When a vacancy (V_{Si}) in Si (elemental silicon) (charge -1, spin 1/2, about C2v symmetry, nucleus: Si with 4 Si at 2.36 to 2.38 Å, 4.05 Å from the atom with the most spin, mean of 2 alike) is calculated with r2SCAN on HSE06 geometries (remark: not the lowest state that a search found; the ground state is unsure), the atomic spin population (Voronoi partitioning) is 0.032 electrons.
When Cl on C's site in 3C-SiC [F-43m] (3C polytype, charge +2, spin 1/2, about Td symmetry, nucleus: Si with 4 C at 1.87 to 1.90 Å, 3.13 Å from the atom with the most spin, mean of 12 alike) is calculated with DD-PBE0 on HSE06 geometries (remark: the cell is far too small for this state), the atomic spin population (Voronoi partitioning) is 0.010 electrons.